Computed values

| Formula | Space group | Case | Method | Remark | Result |
|---|---|---|---|---|---|
| hexagonal TaN (tantalum mononitride) | P6̄2m, no. 189 | Si diffusion via vacancies, substitutional on the Ta site, paired with V_Ta | HSE06 on r²SCAN geometries | not checked against measurements; a hybrid on so coarse a k-mesh is unreliable in a metal; activation energies built on it missed their lab check | activation energy for migration in the [001] direction 4.35 eV; highest saddle-point energy for solute jumps, relative to the most stable solute–vacancy pair 4.35 eV |
| diffusion of the substitutional Sn–V_Al complex along the [11̄0]-axis Σ3 (112) symmetric tilt grain boundary of IrAl (CsCl type) | - | - | RPBE | not checked against measurements | migration barrier Em, [11̄0] direction 2.76 eV; migration barrier Em, [111̄] direction 3.20 eV; migration barrier along the easiest direction, referenced to bulk 0.54 eV; migration barrier in the easiest direction minus the bulk's, plus the segregation energy -0.35 eV |
| Ti2AlC | P63/mmc | Rh migration by the interstitial mechanism | DFT (r2SCAN) | not checked against measurements | migration barrier within the (001) plane 0.50 eV; upper bound on the barrier to 3D long-range migration, Em 8.08 eV; highest saddle-point energy along the Rh diffusion path relative to bulk Rh 0.24 eV |
| rutile stannic oxide | P4₂/mnm, no. 136 | interstitial Zr (Zrᵢ) diffusion, path: the lowest for long-range travel along one line, charge +4 | DFT-PBEsol | not checked against measurements | migration energy 1.18 eV; volume of migration, defined as +∂Em/∂p 1.7 Å^3; strain derivative of the migration barrier for biaxial strain in the (001) plane (tensile positive) -128 meV/%; change in migration barrier per unit tensile strain, uniaxial stress along [100] -25 meV/% |
| diffusion of the interstitial F along the (101)[010] symmetric tilt grain boundary in θ-CuAl2 | - | - | DFT-PBEsol | not checked against measurements; a lower structure of the clean boundary exists | migration barrier Em, [010] direction 1.46 eV; migration barrier Em, [1̄01] direction 1.46 eV; migration barrier along the easiest direction, referenced to bulk 1.22 eV; migration barrier in the easiest direction minus the bulk's, plus the segregation energy 0.75 eV |
| α-beryllia | - | interstitial K (Kᵢ) diffusion, path: the lowest for long-range travel within one plane, charge +1 | DFT (r2SCAN) | not checked against measurements | migration energy 1.14 eV; volume of migration, defined as +∂Em/∂p 0.2 Å^3; strain derivative of the migration barrier for biaxial strain in the (001) plane (tensile positive) 240 meV/%; smallest signed change in migration barrier per unit tensile strain over all orientations, uniaxial stress along [100] 82 meV/%; maximum strain derivative of the migration barrier over orientations, uniaxial stress along [100] (tensile strain positive) 108 meV/% |
| cubic yttrium(III) oxide | Ia3̄, no. 206 | interstitial Ta (Taᵢ) diffusion, path: the lowest for long-range travel, charge +2 | DFT-PBEsol | a change of spin could lower the barrier; not checked against measurements | migration energy 2.43 eV; volume of migration, defined as +∂Em/∂p 0.7 Å^3 |
| cubic WN (tungsten mononitride) | Pm3̄m, no. 221 | interstitial Pt (Ptᵢ) diffusion | optB86b-vdW on r²SCAN geometries | not checked against measurements | migration barrier in all three dimensions 4.06 eV; highest saddle-point energy along the Pt diffusion path relative to bulk Pt 7.72 eV; ΔE (true interstitial − most stable form, on a host atom's site) 0.73 eV; activation energy for migration as a true interstitial, with no stop on a host atom's site 3.33 eV |
| C | Fd-3m | Sb migration by the vacancy mechanism, path: the lowest for long-range travel, on C's site, paired with a vacancy of C, charge -1 | hybrid DFT (HSE06) | depends on the cell's size | migration energy 10.52 eV |
| orthorhombic Mo₂C (dimolybdenum carbide) | Pbcn, no. 60 | vanadium diffusion via vacancies, Mo-site substitution plus Mo vacancy, a < c < b cell convention | DFT (r2SCAN) | not checked against measurements; a structure wasn't relaxed in its final electronic state; activation energies built on it missed their lab check | activation energy for migration in the [001] direction 2.51 eV; upper bound on Em for in-plane migration in (010) 2.54 eV; upper bound on the barrier to 3D long-range migration, Em 2.60 eV; highest saddle-point energy for solute jumps, relative to the most stable solute–vacancy pair 2.26 eV |
| zinc-blende GaP | F-43m | Hf migration by the interstitial mechanism, path: the lowest for long-range travel, charge +4 | DFT-PBEsol | not checked against measurements | migration energy 2.23 eV; volume of migration, defined as +∂Em/∂p 1.7 Å^3; strain derivative of the migration barrier for biaxial strain in the (001) plane (tensile positive) -10 meV/%; smallest signed change in migration barrier per unit tensile strain over all orientations, uniaxial stress along [110] -48 meV/%; maximum strain derivative of the migration barrier over orientations, uniaxial stress along [110] (tensile strain positive) 38 meV/% |
| hexagonal TaSi₂ (tantalum disilicide) | P6₂22, no. 180 | Sb diffusion via vacancies, substitutional on the Si site, paired with V_Si | RPBE on r²SCAN geometries | not checked against measurements; activation energies built on it missed their lab check | activation energy for migration in the [11̄0] direction 1.19 eV; upper bound on the barrier to 3D long-range migration, Em 1.26 eV; highest saddle-point energy for solute jumps, relative to the most stable solute–vacancy pair 0.82 eV |
| ScAl | Pm-3m | Pt migration by the vacancy mechanism, on Al's site, paired with a vacancy of Al | optB86b-vdW on r²SCAN geometries | not checked against measurements; the whole cell distorts, so it may depend on the cell's size; an upper bound; activation energies built on it missed their lab check | migration barrier in all three dimensions 2.58 eV; highest saddle-point energy for solute jumps, relative to the most stable solute–vacancy pair 2.23 eV |
| Nb vacancy on the Nb/Si-terminated (112̄0) surface of C40 NbSi₂ | - | without reconstruction, thermodynamically most stable termination | RPBE | the same calculation in r2SCAN missed its lab check on pure metals' adatoms; a lower path may exist; may not be converged with the cell's size; this ideal face wouldn't be stable in equilibrium | hopping barrier along [001] 3.47 eV; E_f + Em, diffusion ∥ [001], stoichiometric, 300 °C 3.78 eV; migration barrier across [001] 2.08 eV; sum of formation and migration energies for diffusion across [001], stoichiometric composition at 300 °C 2.39 eV |
| cubic AuAl₂ (purple gold) | Fm3̄m, no. 225 | Y diffusion via vacancies, substitutional on the Al site, paired with V_Al | PBEsol on r²SCAN geometries | not checked against measurements; activation energies built on it missed their lab check | migration barrier in all three dimensions 1.08 eV; highest saddle-point energy for solute jumps, relative to the most stable solute–vacancy pair 0.04 eV |
| orthorhombic Ni₂Si (dinickel silicide) | Pnma, no. 62 | Ca diffusion via vacancies, substitutional on the Ni site, paired with a Ni vacancy, b < a < c setting | DFT (r2SCAN) | not checked against measurements; an upper bound; activation energies built on it missed their lab check | activation energy for migration in the [100] direction 1.74 eV; upper bound on the barrier to 3D long-range migration, Em 1.89 eV |
| cubic W (tungsten) | Pm3̄n, no. 223 | interstitial Be (Beᵢ) diffusion | optB86b-vdW on r²SCAN geometries | not checked against measurements; activation energies built on it missed their lab check | migration barrier in all three dimensions 0.32 eV |
| diffusion of the pair of substitutional Mo and a vacancy on Ni sites along the Σ5 (310)[001] symmetric tilt grain boundary in CsCl-type NiAl | - | - | RPBE | not checked against measurements; a lower path may exist | migration barrier Em, [001] direction 2.12 eV |
| diffusion of the pair of substitutional S and a vacancy on Al sites along the coincidence interface of Al3Sc(111) with Ru(0001) | - | surface cell ratio 3:13, misorientation 16.1°, Ru strain ε1 = 2.7%, ε2 = 2.7% | DFT-PBEsol | the same calculation in r2SCAN missed its lab check; an idealized interface | migration barrier Em, [101̄] direction 1.62 eV; migration barrier Em, [1̄21̄] direction 1.62 eV; migration barrier along the easiest direction, referenced to bulk 0.27 eV; migration barrier in the easiest direction minus the bulk's, plus the segregation energy -0.54 eV |
| Ni3Si | Pm-3m | Mg migration by the interstitial mechanism | optB86b-vdW on r²SCAN geometries | not checked against measurements | migration barrier in all three dimensions 1.65 eV; highest saddle-point energy along the Mg diffusion path relative to bulk Mg 5.30 eV |
| diffusion of the interstitial B in bulk C54 TiSi2 | - | - | RPBE | the same calculation in r2SCAN missed its lab check | Em 1.60 eV |
| orthorhombic ZrSi₂ (zirconium disilicide) | Cmcm, no. 63 | interstitial Pt (Ptᵢ) diffusion, with b the longest axis and c the shortest | PBEsol on r²SCAN geometries | not checked against measurements | migration barrier within the (010) plane 2.54 eV; upper bound on the barrier to 3D long-range migration, Em 5.12 eV; highest saddle-point energy along the Pt diffusion path relative to bulk Pt 2.09 eV |
| HfN | Fm-3m | In migration by the interstitial mechanism | DFT (r2SCAN) | not checked against measurements | migration barrier in all three dimensions 3.29 eV; highest saddle-point energy along the In diffusion path relative to bulk In 16.32 eV; ΔE (true interstitial − most stable form, on a host atom's site) 2.81 eV; activation energy for migration as a true interstitial, with no stop on a host atom's site 0.48 eV |
| hexagonal VN (vanadium mononitride) | P6̄m2, no. 187 | Al diffusion via vacancies, from substitutional Al on the N sublattice plus an N vacancy, the most stable pair having Al on an V site | PBEsol on r²SCAN geometries | not checked against measurements; a structure wasn't relaxed in its final electronic state; an upper bound; activation energies built on it missed their lab check | migration barrier within the (001) plane 3.02 eV; upper bound on the barrier to 3D long-range migration, Em 3.22 eV; highest saddle-point energy for solute jumps, relative to the most stable solute–vacancy pair 1.93 eV |
| hexagonal TaB₂ (tantalum diboride) | P6/mmm, no. 191 | interstitial W (Wᵢ) diffusion | DFT (r2SCAN) | not checked against measurements; the ideal crystal is unstable in this method | migration barrier within the (001) plane 2.13 eV; upper bound on the barrier to 3D long-range migration, Em 3.60 eV; highest saddle-point energy along the W diffusion path relative to bulk W 12.38 eV; ΔE (true interstitial − most stable form, on a host atom's site) 0.51 eV; activation energy for migration as a true interstitial, with no stop on a host atom's site 2.87 eV |
| Mo2N | I41/amd | Sb migration by the interstitial mechanism | PBEsol on r²SCAN geometries | not checked against measurements; the host's order may not be its lowest; the perfect host can distort, which makes this less sure | migration barrier in all three dimensions 1.79 eV; highest saddle-point energy along the Sb diffusion path relative to bulk Sb 9.01 eV |
| diffusion of the interstitial H in bulk tetragonal MoSi2 | - | - | rev-vdW-DF2 | the same calculation in r2SCAN missed its lab check | Em 0.35 eV |
| V2N | P-31m | Fe migration by the interstitial mechanism | optB86b-vdW on r²SCAN geometries | not checked against measurements | migration barrier within the (001) plane 1.57 eV; migration barrier in all three dimensions 2.03 eV; highest saddle-point energy along the Fe diffusion path relative to bulk Fe 4.80 eV |
| diffusion of the O self-interstitial along the (001) twin boundary in monoclinic HfO2 | - | q = -2 | DFT (r2SCAN) | this method missed its lab check; no finite-size charge correction | migration barrier Em, [100] direction 1.12 eV; migration barrier Em, [010] direction 1.12 eV; migration barrier along the easiest direction, referenced to bulk 0.90 eV |
| cubic RhAl (rhodium aluminide) | Pm3̄m, no. 221 | Re diffusion via vacancies, substitutional on the Rh site, paired with V_Rh | DFT (r2SCAN) | not checked against measurements; activation energies built on it missed their lab check | migration barrier in all three dimensions 4.64 eV; highest saddle-point energy for solute jumps, relative to the most stable solute–vacancy pair 4.64 eV |
| trigonal Ta₂C (tantalum hemicarbide) | P3̄m1, no. 164 | Re diffusion via vacancies, substitutional on the Ta site, paired with V_Ta | RPBE on r²SCAN geometries | not checked against measurements; a structure wasn't relaxed in its final electronic state; activation energies built on it missed their lab check | migration barrier within the (001) plane 3.77 eV; upper bound on the barrier to 3D long-range migration, Em 4.03 eV; highest saddle-point energy for solute jumps, relative to the most stable solute–vacancy pair 3.77 eV |
| diffusion of the pair of substitutional As and a vacancy on Si sites along the Σ3 (112)[1-10] symmetric tilt grain boundary in diamond-cubic Si | - | q = 0 | DFT-PBEsol | not checked against measurements | migration barrier Em, [11̄0] direction 1.79 eV; migration barrier Em, [111̄] direction 1.79 eV; migration barrier along the easiest direction, referenced to bulk 0.82 eV; migration barrier in the easiest direction minus the bulk's, plus the segregation energy 0.16 eV |